{"compound": "YScB2O6", "space_group": "#148", "method": "the RPA on formation and cohesion (on r2SCAN's orbitals)", "cohesive energy in the random-phase approximation [eV/atom]": 6.77, "RPA-calculated E_form [eV/atom]": -3.35}
{"compound": "Nb2CuCS2", "space_group": "#156", "method": "the RPA on formation and cohesion (on r2SCAN's orbitals)", "cohesive energy in the random-phase approximation [eV/atom]": 5.80, "RPA-calculated E_form [eV/atom]": -0.85}
{"compound": "SiTe", "space_group": "#36", "method": "the RPA on formation and cohesion (on r2SCAN's orbitals)", "cohesive energy in the random-phase approximation [eV/atom]": 3.39, "RPA-calculated E_form [eV/atom]": -0.04}
{"compound": "SnGa2MgN4", "space_group": "#121", "method": "the RPA on formation and cohesion (on r2SCAN's orbitals)", "cohesive energy in the random-phase approximation [eV/atom]": 4.17}
{"compound": "FeN", "space_group": "#216", "method": "the RPA on formation and cohesion (on r2SCAN's orbitals)", "cohesive energy in the random-phase approximation [eV/atom]": 4.51, "RPA-calculated E_form [eV/atom]": -0.013}
{"compound": "Ta5Ba2O9", "space_group": "#123", "method": "the RPA on formation and cohesion (on r2SCAN's orbitals)", "cohesive energy in the random-phase approximation [eV/atom]": 6.91, "RPA-calculated E_form [eV/atom]": -2.79}
{"compound": "AlSiCN", "space_group": "#156", "method": "the RPA on formation and cohesion (on r2SCAN's orbitals)", "cohesive energy in the random-phase approximation [eV/atom]": 5.83, "RPA-calculated E_form [eV/atom]": -0.94}
{"compound": "Sc2LiO3", "space_group": "#65", "method": "the RPA on formation and cohesion (on r2SCAN's orbitals)", "cohesive energy in the random-phase approximation [eV/atom]": 5.97, "RPA-calculated E_form [eV/atom]": -3.19}